Calculated properties

| Formula | Space group | Case | Method | Result |
|---|---|---|---|---|
| (H3O)PbFe5(HSO4)6(SO4)6 | P1 | - | r2SCAN+U+rVV10 | theoretical band gap 2.11 eV |
| Rb2Zn2O3 | P21/c | - | HSE | theoretical least direct gap 3.05 eV; theoretical band gap with spin-orbit coupling 3.05 eV; density 5.20 g/cm³; energy above competing phases 57 meV/atom |
| GdHf16V(CN2)9N18 | P3 | - | HSE | theoretical band gap 2.67 eV |
| LiHf2Ti4C3S6 | C2/m | - | r²SCAN | density 5.11 g/cm³; energy above competing phases 146 meV/atom; cohesive energy 5.95 eV/atom; states at Fermi level 0.20 per eV per atom |
| TaVO5 | Pnma | - | G0W0 from r2SCAN | theoretical excess of the least direct gap over the band gap by G0W0, before the exciton 0.03 eV |
| (211)-oriented Sc2B3C surface | Pmma | - | r²SCAN | surface energy 2.36 J/m² |
| ZnB2O4 | I-42d | - | r²SCAN | shear modulus 95 GPa; Young's modulus 242 GPa |
| NaLi2Ni2O4 | C2/m | - | r2SCAN+U | energy of formation -1.47 eV per atom |
| ordered AgInTe0.5Se1.5 | C2 | - | r2SCANh | volume 29.4 Å³ per atom |
| IrPt2Al2 | I4/mmm | - | r²SCAN | density 14.93 g/cm³; cohesive energy 6.06 eV/atom; states at Fermi level 0.21 per eV per atom |
| MgBeS2 | I-42d | - | r²SCAN | electronic permittivity by r2SCAN 4.36 |
| Sr15Cu32ScO31N | Pmm2 | - | B3LYP | energy of formation -1.59 eV per atom |
| Pt8Ga | I4/mmm | - | r²SCAN | density 19.90 g/cm³; energy above competing phases 8 meV/atom; cohesive energy 5.57 eV/atom; states at Fermi level 1.00 per eV per atom |
| Na3AlTe3 | Cmc21 | - | r2SCAN+rVV10 | energy of formation -0.92 eV per atom |
| Ca3HfSnO7 | Cc | - | r²SCAN | net moment 0.00 μB per atom |
| (001)-oriented CoTe3 surface | Pnnm | slab: large | r²SCAN | adsorption energy of H by r2SCAN 0.01 eV; adsorption energy of S by r2SCAN -0.04 eV; adsorption energy of H less that of S by r2SCAN 0.05 eV |